V-W-Ru compound VWRu (P4/nmm), (100) surface plane, 4.5 Å thick layer by DFT-PBEsol -> density of states N(E) averaged over approximately E_F ± 0.2 eV 0.828 states/eV per atom, spin polarization near the Fermi level 16.32 %, highest spin moment of any atom 0.529 μ_B
Y-Ru-Ni compound Y2RuNi (Fm-3m) by DFT-HSE06 -> density of states N(E) averaged over approximately E_F ± 0.2 eV 0.440 states/eV per atom, mean magnitude of the group velocity on the Fermi surface 5.124 10⁵ m/s
Ir-Cu-Al compound Ir3Cu4Al3 (P2/m), (100) surface plane, 5.6 Å thick layer by r²SCAN+SOC -> density of states N(E) averaged over approximately E_F ± 0.2 eV 0.488 states/eV per atom
Ti3WRu4 (R-3m), (11-20) surface, 6.5 Å film by DFT-r2SCAN -> density of states N(E) averaged over approximately E_F ± 0.2 eV 0.739 states/eV per atom
tantalum vanadium carbide Ta2V2C3 (C2/m) by OFR2 -> density of states N(E) averaged over approximately E_F ± 0.2 eV 0.517 states/eV per atom
Mg-Au-Ag compound Mg3AuAg2 (P4/mmm), (101) surface plane, 9.3 Å thick layer by r²SCAN+rVV10 -> density of states N(E) averaged over approximately E_F ± 0.2 eV 0.346 states/eV per atom
Sc-Ti compound ScTi3 (Pmmn), (001) surface plane, 15.7 Å thick layer by GAM -> density of states N(E) averaged over approximately E_F ± 0.2 eV 1.429 states/eV per atom
Pt-Zn compound PtZn3 (I4/mmm) by optPBE-vdW -> density of states N(E) averaged over approximately E_F ± 0.2 eV 0.286 states/eV per atom
Sc4SiSe3 (I4/mmm), (100) surface plane, 5.4 Å thick layer by DFT-r2SCAN (remark: doubtful) -> density of states N(E) averaged over approximately E_F ± 0.2 eV 0.465 states/eV per atom
Fe-Co compound Fe3Co5 (P3m1), (11-20) surface plane, 4.9 Å thick layer by DFT-r2SCAN (remark: doubtful: the cells may differ in a second way, such as a distortion that only some of them made, so their differences needn't come from the stated change) -> density of states N(E) averaged over approximately E_F ± 0.2 eV 0.813 states/eV per atom, spin polarization near the Fermi level -58.97 %, highest spin moment of any atom 3.211 μ_B
La-Rh-Au compound La2Rh2Au (Cmmm), (110) surface plane, 7.6 Å thick layer by DFT-PBEsol -> density of states N(E) averaged over approximately E_F ± 0.2 eV 0.579 states/eV per atom
AgCu4Al3 (P3m1), (11-20) surface, 6.8 Å film by vdW-DF2 -> density of states N(E) averaged over approximately E_F ± 0.2 eV 0.325 states/eV per atom
ordered Hf0.5Zr0.25Ti0.25Te2 (C2/m), two-dimensional crystal, 1 layer thick by DFT (LDA) -> density of states N(E) averaged over approximately E_F ± 0.2 eV 0.329 states/eV per atom
Ru-Rh-Ni compound RuRhNi2 (I-4m2), (100) surface plane, 7.2 Å thick layer by DFT-HSE06 -> density of states N(E) averaged over approximately E_F ± 0.2 eV 1.021 states/eV per atom
ordered TaW0.5Mo1.5N2 (P4mm), (110) surface plane, 6.4 Å thick layer by DFT-HSE06 -> density of states N(E) averaged over approximately E_F ± 0.2 eV 0.299 states/eV per atom
thorium iridium germanide ThIr2Ge2 (P4/nmm) by DFT-r2SCAN (remark: doubtful) -> density of states N(E) averaged over approximately E_F ± 0.2 eV 0.463 states/eV per atom
Au-Cu-Sn compound AuCu2Sn3 (P-3m1), (10-10) surface plane, 7.3 Å thick layer by DFT-HSE06 -> density of states N(E) averaged over approximately E_F ± 0.2 eV 0.431 states/eV per atom
linzhiite (FeSi2) by OFR2 -> density of states N(E) averaged over approximately E_F ± 0.2 eV 0.406 states/eV per atom, mean magnitude of the group velocity on the Fermi surface 2.348 10⁵ m/s
Ba2CaTaO6 (C2/m), (010) surface, 8.9 Å film by DFT-HSE06 -> density of states N(E) averaged over approximately E_F ± 0.2 eV 0.510 states/eV per atom
NbMoSe2Te2 (Cm), sheet, 1 layer by r²SCAN+D3(BJ) -> density of states N(E) averaged over approximately E_F ± 0.2 eV 0.641 states/eV per atom
Ta-W compound Ta3W (R-3m), (0001) surface plane, 4.7 Å thick layer by DFT-r2SCAN -> density of states N(E) averaged over approximately E_F ± 0.2 eV 1.075 states/eV per atom
Mo-Ru-Al compound MoRu3Al2 (P4/mmm), (110) surface plane, 4.2 Å thick layer by DFT-r2SCAN -> density of states N(E) averaged over approximately E_F ± 0.2 eV 1.005 states/eV per atom
Pt-Ni-Cu compound Pt5NiCu6 (Immm), (001) surface plane, 11.4 Å thick layer by DFT-HSE06 -> density of states N(E) averaged over approximately E_F ± 0.2 eV 0.265 states/eV per atom, spin polarization near the Fermi level -8.34 %, highest spin moment of any atom 0.921 μ_B
L21 InPt2Sc, (110) surface plane, 11.5 Å thick layer by DFT-PBEsol (remark: doubtful) -> density of states N(E) averaged over approximately E_F ± 0.2 eV 0.466 states/eV per atom
Mn3Zr3Ge2Si, (10-10) thin film, ~11 Å thick, indexed on the ordered crystal's axes by DFT-PBEsol -> density of states N(E) averaged over approximately E_F ± 0.2 eV 0.862 states/eV per atom, spin polarization near the Fermi level -20.03 %, highest spin moment of any atom 2.764 μ_B
Ta-Rh compound TaRh8 (I4/mmm), (110) surface plane, 11.4 Å thick layer by WC -> density of states N(E) averaged over approximately E_F ± 0.2 eV 1.384 states/eV per atom
barium ruthenium zinc phosphide BaRuZnP (P4/nmm), (100) surface plane, 7.9 Å thick layer by DFT-HSE06 -> density of states N(E) averaged over approximately E_F ± 0.2 eV 0.380 states/eV per atom
ordered Hf0.75Zr0.25C (P4/mmm), (110) surface plane, 4.6 Å thick layer by DFT-r2SCAN -> density of states N(E) averaged over approximately E_F ± 0.2 eV 0.101 states/eV per atom
Ir-Rh-Ni-Al compound IrRhNi2Al4 (R-3m), (11-20) surface plane, 6.2 Å thick layer by r²SCAN+rVV10 -> density of states N(E) averaged over approximately E_F ± 0.2 eV 0.436 states/eV per atom
titanium vanadium molybdenum carbide Ti2VMoC4 (R3m), (11-20) surface plane, 6.0 Å thick layer by DFT-HSE06 -> density of states N(E) averaged over approximately E_F ± 0.2 eV 0.285 states/eV per atom
TaW2MoN4 (P-6m2), (11-20) surface, 5.7 Å film by AM05 -> density of states N(E) averaged over approximately E_F ± 0.2 eV 0.493 states/eV per atom
TiTa2 (I4/mmm), (110) surface, 7.0 Å film by DFT-PBEsol -> density of states N(E) averaged over approximately E_F ± 0.2 eV 1.616 states/eV per atom